Computed values

[DFT-r2SCAN] Ru on CdSe(0001): γ_int = 1.49 J/m²
[DFT-r2SCAN] interface between PdIn and InP (110): γ_int = 0.796 J/m²
[DFT-r2SCAN] Cu on InGaAs2(110): γ_int = 1.08 J/m²
[DFT-r2SCAN] interface between Hf₅Ge₃ and SiGe (110): γ_int = 0.785 J/m²